Computed values

LAK on r2SCAN geometries predicts that an In atom (with a share of the trapped electrons; neighbours O at 2.27, 2.29, 2.31 and 2.42 Å; nearest metal Ga at 2.85 Å; 1.67 Å from the defect) at an O vacancy holding one H (charge -1; as H on metal; the missing O was bonded to 1 In, 1 Ga and 1 Zn; nearest metals In at 1.7 Å, Ga at 1.8 Å, Ga at 2.7 Å, Ga at 3.1 Å and In at 3.7 Å) in amorphous 3:2:1 indium-gallium-zinc oxide (remark: such values missed their lab check, which had only other elements; a learned potential made the glass; metals trap two of the electrons, and in HSE06 such forms are almost never as stable as charge +1; includes a lasting rearrangement of the glass) has a QCC C_Q for In-115 of -251 MHz and a η (EFG) of 0.23.
LAK on r2SCAN geometries predicts that an In atom (bonded to 5 O and 1 H; to 5 O without the defect; 1.93 Å from the defect) at an O vacancy with one H 2.5 Å away (charge -1; as H on metal; the missing O was bonded to 4 In; the metals nearest to the vacant site are In at 1.6 Å, In at 1.9 Å, In at 2.4 Å, In at 2.6 Å and Zn at 3.6 Å) in amorphous oxide of In and Zn in the atomic ratio 2:1 (remark: such values missed their lab check, which had only other elements; a learned potential made the glass; it may ionize in a larger cell; metals trap two of the electrons, and in HSE06 such forms are almost never as stable as charge +1) has a QCC C_Q for In-115 of 197 MHz.
LAK on r2SCAN geometries predicts that an In atom (bonded to 6 O; 3.82 Å from the defect) at an O vacancy (charge 0; the missing O was bonded to 2 In and 2 Zn; nearest metals Zn at 1.7 Å, In at 1.8 Å, In at 2.1 Å, Zn at 2.3 Å and Zn at 3.0 Å) in amorphous oxide of In and Zn in the atomic ratio 1:1 (remark: such values missed their lab check, which had only other elements; a learned potential made the glass) has a QCC C_Q for In-115 of 246 MHz.
LAK on r2SCAN geometries gives an In atom (bonded to 6 O; 2.89 Å from the defect) at interstitial H (charge +1; as a hydroxyl; nearest metals In at 2.8 Å, In at 2.9 Å, In at 2.9 Å, In at 3.0 Å and In at 3.0 Å) in amorphous 10:1:1 indium-gallium-zinc oxide (remark: such values missed their lab check, which had only other elements; a learned potential made the glass; includes a lasting rearrangement of the glass) a QCC C_Q for In-115 of 129 MHz.
HSE06 on r2SCAN geometries predicts that an In atom (bonded to 5 O at 2.08 to 2.24 Å) in amorphous oxide of In and Zn in the atomic ratio 5:1 (undefected host, quenched structure no. 6) (remark: such values missed their lab check, which had only other elements; a learned potential made the glass) has a QCC C_Q for In-115 of 271 MHz.
LAK on r2SCAN geometries predicts that an In atom (bonded to 4 O; 3.46 Å from the defect) at an O vacancy (charge 0; the missing O was bonded to 3 In and 1 Zn; nearest metals Zn at 1.5 Å, In at 2.1 Å, In at 2.1 Å, In at 2.6 Å and In at 3.5 Å) in amorphous 2:1:1 indium-gallium-zinc oxide (remark: such values missed their lab check, which had only other elements; a learned potential made the glass; it may ionize in a larger cell) has a QCC C_Q for In-115 of -282 MHz.
r²SCAN predicts that an In atom (bonded to 5 O; 3.78 Å from the defect) at an O vacancy with one H 2.4 Å away (charge -1; as H on metal; the missing O was bonded to 2 Ga and 1 Zn; the metals nearest to the vacant site are Zn at 1.4 Å, Ga at 1.4 Å, Ga at 2.0 Å, Zn at 3.4 Å and Zn at 3.7 Å) in amorphous InGaZnO4 (cooled at 3 K/ps) (remark: such values missed their lab check, which had only other elements; a learned potential made the glass; it may ionize in a larger cell; metals trap two of the electrons, and in HSE06 such forms are almost never as stable as charge +1) has a QCC C_Q for In-115 of -138 MHz and a η (EFG) of 0.75.
r²SCAN gives an In atom (bonded to 6 O at 2.05 to 2.22 Å) in amorphous 2:1:3 indium-gallium-zinc oxide (undefected host, quenched structure no. 7) (remark: such values missed their lab check, which had only other elements; a learned potential made the glass) a QCC C_Q for In-115 of -158 MHz and a η (EFG) of 0.56.
HSE06 on r2SCAN geometries gives an In atom (bonded to 5 O; 3.33 Å from the defect) at an O vacancy (charge 0; the missing O was bonded to 2 In and 1 Zn; nearest metals Zn at 1.6 Å, In at 1.7 Å, In at 1.8 Å, In at 3.3 Å and Zn at 3.6 Å) in amorphous In-Zn oxide (In:Zn = 1:2) (remark: such values missed their lab check, which had only other elements; a learned potential made the glass) a QCC C_Q for In-115 of 137 MHz.
r²SCAN predicts that an In atom (bonded to 5 O at 2.06 to 2.31 Å) in amorphous 1:1:4 indium-gallium-zinc oxide (undefected host, quenched structure no. 5) (remark: such values missed their lab check, which had only other elements; a learned potential made the glass) has a QCC C_Q for In-115 of -281 MHz and a η (EFG) of 0.40.
r²SCAN predicts that an In atom (bonded to 5 O; 3.08 Å from the defect) at interstitial H (charge -1; as H on metal; nearest metals Zn at 1.8 Å, In at 1.9 Å, Ga at 2.9 Å, Zn at 2.9 Å and In at 3.1 Å) in amorphous 1:4:1 indium-gallium-zinc oxide (remark: such values missed their lab check, which had only other elements; a learned potential made the glass; usually not the lowest form at this charge) has a QCC C_Q for In-115 of 311 MHz and a η (EFG) of 0.58.
LAK on r2SCAN geometries predicts that an In atom (bonded to 5 O; to 6 O without the defect; 2.44 Å from the defect) at an O vacancy (charge 0; the missing O was bonded to 3 In and 1 Ga; nearest metals In at 1.7 Å, Ga at 2.1 Å, In at 2.3 Å, In at 2.4 Å and Ga at 3.0 Å) in amorphous In-Ga oxide (In:Ga = 1:2) (remark: such values missed their lab check, which had only other elements; a learned potential made the glass) has a QCC C_Q for In-115 of -240 MHz.
HSE06 on r2SCAN geometries predicts that an In atom (bonded to 6 O; 3.84 Å from the defect) at an O vacancy with one H 3.5 Å away (charge -1; as H on metal; the missing O was bonded to 2 In and 1 Ga; the metals nearest to the vacant site are In at 1.7 Å, In at 1.8 Å, In at 2.1 Å, In at 3.0 Å and In at 3.6 Å) in amorphous In-Ga-Zn oxide (In:Ga:Zn = 4:1:1) (remark: such values missed their lab check, which had only other elements; a learned potential made the glass; it may ionize in a larger cell; metals trap two of the electrons, and in HSE06 such forms are almost never as stable as charge +1) has a QCC C_Q for In-115 of -187 MHz.
r²SCAN predicts that an In atom (bonded to 6 O at 2.12 to 2.35 Å) in amorphous 2:1:2 indium-gallium-zinc oxide (undefected host, quenched structure no. 6) (remark: such values missed their lab check, which had only other elements; a learned potential made the glass) has a QCC C_Q for In-115 of 93 MHz and a η (EFG) of 0.48.
HSE06 on r2SCAN geometries predicts that an In atom (bonded to 5 O; to 6 O without the defect; 2.40 Å from the defect) at an O vacancy (charge +2; the missing O was bonded to 3 In; nearest metals In at 2.1 Å, In at 2.3 Å, In at 2.4 Å, In at 3.0 Å and In at 3.2 Å) in amorphous 5:1:6 indium-gallium-zinc oxide (remark: such values missed their lab check, which had only other elements; a learned potential made the glass) has a QCC C_Q for In-115 of 211 MHz.
LAK on r2SCAN geometries gives an In atom (bonded to 5 O; to 6 O without the defect; 2.24 Å from the defect) at an O vacancy holding one H (charge -1; as H on metal; the missing O was bonded to 4 In; nearest metals In at 1.7 Å, In at 2.3 Å, In at 2.4 Å, In at 2.7 Å and In at 3.2 Å) in amorphous oxide of In and Ga in the atomic ratio 3:1 (remark: such values missed their lab check, which had only other elements; a learned potential made the glass; it may ionize in a larger cell; metals trap two of the electrons, and in HSE06 such forms are almost never as stable as charge +1) a QCC C_Q for In-115 of 154 MHz.